compound	space group	theory	result
CGe8Sn	R3m	r2SCAN+rVV10	electronic DOS in a window of about ±0.2 eV centered on the Fermi energy 0.078 states/eV per atom
BiF6Rh	R-3	r2SCAN meta-GGA	computed lowest direct bandgap 2.317 eV